Computed values

Crystal  System  Functional  Remark  Minimum harmonic wavenumber among the band's modes [1/cm]  Harmonic wave number of the uppermost mode in the band [1/cm]
SiO2(101) (α-cristobalite, 4.9 single silanols/nm²)  band of the antisymmetric C-H stretch of CH3 bonded to N (the higher in wavenumber of 2 such; 6 modes per cell) at the reacting site after the step Ge-O-H* + Hf(NMe2)4 → Ge-O-Hf(NMe2)3* + HNMe2 (earlier: GeCl4 binds at O-H and loses Cl as HCl, then H2O replaces the grafted group's Cl with OH, releasing HCl (three times)), lateral cell size 1.6 nm²  r2SCAN+rVV10  such values missed their lab check in r2SCAN+rVV10; the product may have lower forms  3048  3101
OH/H-terminated GaN(10-10) (one OH on each surface Ga, one H on each surface N)  band of the symmetric Ga-N stretch of NH bonded to three Ga (7 modes per cell), lateral cell size 1.0 nm²  r2SCAN+rVV10  less sure, as it couples to atoms that were held  446  496